Q: What does HSE06 hybrid DFT give for Zn2HgMgS4 (11-20) in R3m (3.9 Å film)?
A: The ionization potential (IP) is 6.8 eV.

Q: What does r2SCAN meta-GGA give for Pd2Ti3Hf (110) in P4mm (4.4 Å film)?
A: The average nearest-neighbour interatomic distance is 2.610 angstrom, the distance between the top and bottom atomic planes of the slab is 2.788 angstrom and the shortest interatomic contact is 2.556 angstrom.

Q: What does DFT (PBEsol) give for Ir5NbTa4 (101) in P4/mmm (11.3 Å film)?
A: The WF is 4.4 eV.

Task: estimate the r2SCAN meta-GGA result for AuPd2Hf in P4/mmm.
Answer: average volume per atom 17 Å³ per atom

Q: What does OFR2 give for a substitutional Sr impurity at the Ca site in 6R-calcium disilicide in R-3m (1 in 8)?
A: The D(E) averaged from about 0.4 eV below to about 0.4 eV above EF is 0.165 states/eV per atom.

Task: estimate the BEEF-vdW result for AlCuNb (100) in I4mm (5.7 Å film).
Answer: WF 4.2 eV

Task: estimate the optB88-vdW result for a neutral In monovacancy (site 3 of 3) in Ga3In3As4Sb2 in Pm (24-atom cell, from the pure elements) (remark: doubtful: it includes the strain energy of another functional's geometry).
Answer: ΔEf 1.4 eV

Task: estimate the DFT-LDA result for BaRhAl6 in P4/mmm.
Answer: D(E) averaged from about 0.4 eV below to about 0.4 eV above EF 0.385 states/eV per atom

Task: estimate the PET-OMat-S (machine-learned potential) result for Ti2HfTe3 in P-62c.
Answer: ΔEf -0.6 eV atom⁻¹

Task: estimate the r2SCAN+rVV10 result for Co2ZrSi2 in I4/mmm.
Answer: D(E) averaged from about 0.4 eV below to about 0.4 eV above EF 0.491 states/eV per atom

Q: What does DFT-LDA give for the (010) surface of Cd2SeTe in Pmc21 (7.7 Å film) (remark: doubtful: it includes the strain energy of another functional's geometry)?
A: The E_surf is 0.3 J/m2.

Q: What does HSE06 hybrid DFT give for a neutral Mg monovacancy in Mg2EuSb2 in P-3m1 (30-atom cell, from the pure elements) (remark: doubtful: it includes the strain energy of another functional's geometry)?
A: The ΔEf is 3.0 eV.

Task: estimate the DFT (PBEsol) result for InZnAg in P3m1.
Answer: average volume per atom 18 Å³ per atom

Task: estimate the PET-MAD-S 1.6 (machine-learned potential) result for VSiTe in P4/nmm (remark: doubtful: it includes the strain energy of another functional's geometry).
Answer: ΔEf -0.4 eV atom⁻¹

Task: estimate the r2SCAN meta-GGA result for neutral Ar at an interstitial site in Ta5Sr2O9 in P4/mmm (32-atom cell, from the pure elements).
Answer: ΔEf 6.7 eV

Task: estimate the DFT (PBEsol) result for a substitutional Sr impurity at the Ac site in AcNa2RbI6 in R3 (1 in 4).
Answer: calculated largest spacing between adjacent energy levels near the Fermi level 3.784 eV and calculated E_LUMO − E_HOMO 0.000 eV

Task: estimate the PET-OMat-S (machine-learned potential) result for a substitutional Ru impurity at the Ti site in NbTiPb2O6 in P4/mmm (1 in 4).
Answer: ΔE_sub 5.3 eV

Q: What does optB88-vdW give for Ti2SiAs3 in P-4m2?
A: The D(E) averaged from about 0.4 eV below to about 0.4 eV above EF is 0.339 states/eV per atom.

Q: What does HSE06 hybrid DFT give for CeRh2Ge2 in I4/mmm (remark: doubtful)?
A: The spin polarisation of the electronic states near the Fermi level is -1.73 % and the largest on-site spin moment is 0.954 μB.
When it is measured, the ordered moment is 2.15 μB (for Ce).

Task: estimate the HSEsol result for RhZrAs in P-62m.
Answer: calculated band gap 0.0 eV

Q: What does mBEEF give for TiIn2FCl4 in P4/mmm?
A: The largest on-site spin moment is 0.918 μB.

Q: What does r2SCAN meta-GGA give for the (111) surface of RhNi3 in Pm-3m (6.2 Å film)?
A: The D(E) averaged from about 0.2 eV below to about 0.2 eV above EF is 0.969 states/eV per atom, the spin polarisation of the electronic states near the Fermi level is -59.39 % and the largest on-site spin moment is 1.036 μB.

Q: What does HSE06 hybrid DFT give for RhRu5 in C2/m?
A: The D(E) averaged from about 0.4 eV below to about 0.4 eV above EF is 0.702 states/eV per atom.

Task: estimate the r2SCAN meta-GGA result for a substitutional Se impurity at the O site in kusachiite (copper bismuthate) (1 in 16) (remark: not the ground state).
Answer: lattice constant c 5.959 angstrom, ⟨dNN⟩ at the dopant site 2.339 angstrom and relative variation of the volume per atom 5.601 %

Task: estimate the HSE06 hybrid DFT result for KZnP in P63/mmc.
Answer: ΔEf -0.5 eV atom⁻¹

Q: What does RS-DDH give for a substitutional Cl impurity at the O site (2-fold site) in glaserite-type Ru2NaRb3O8 (1 in 24) (remark: doubtful)?
A: The calculated largest spacing between adjacent energy levels near the Fermi level is 3.709 eV and the calculated E_LUMO − E_HOMO is 3.709 eV.

Task: estimate the PET-MAD-S 1.6 (machine-learned potential) result for a substitutional Ti impurity at the Nb site (site 3 of 3) in Nb5Ta7 in Cmmm (1 in 10).
Answer: ΔE_sub 0.1 eV

Task: estimate the SevenNet-0 (machine-learned potential) result for Al2Ti6C in Fm-3m (remark: without LO-TO splitting).
Answer: top zone-centre optical mode 491 cm^-1

Q: What does TM give for the (010) face of CsI2Br (cesium bromodiiodide) in Pnma (13.1 Å film)?
A: The E_vac − E_CBM is 3.6 eV.

Task: estimate the DFT (PBEsol) result for PtPd5 in C2/m.
Answer: D(E) averaged from about 0.2 eV below to about 0.2 eV above EF 2.084 states/eV per atom

Q: What does PET-MAD-S 1.6 (machine-learned potential) give for a neutral Ta monovacancy in Pd6TaCa in P4/mmm (32-atom cell, from the pure elements)?
A: The ΔEf is 2.7 eV.

Q: What does DFT (PBEsol) give for a substitutional Ti impurity at the Cr site (site 1 of 3) in Cr3W5N8 in P3m1 (16.7% Ti)?
A: The D(E) averaged from about 0.4 eV below to about 0.4 eV above EF is 0.515 states/eV per atom, the spin polarisation of the electronic states near the Fermi level is 18.29 %, the total magnetic moment per cell is 9.1 μB and the largest on-site spin moment is 1.507 μB.